{"formula": "CaAg2Zn10", "sg": "Fmmm", "xc": "r2SCAN", "density of electronic states at ε_F [per eV per atom]": 0.35}